[PBE0] Na2Ga2GeS6 [Fdd2, no. 43]: calculated minimum direct band gap = 4.57 eV; vs experimental value: band gap = 3.29 eV (orthorhombic)